DFT results

At the r²SCAN level, AuCu3-type YPt3 (remark: without LO-TO splitting) shows a highest phonon wavenumber at q = 0 (without LO–TO splitting) of 197 cm-1.
At the SevenNet-0 (machine-learned potential) level, tetragonal Ca2Zn7Al (No. 115) (remark: without LO-TO splitting) shows a highest phonon wavenumber at q = 0 (without LO–TO splitting) of 218 cm-1.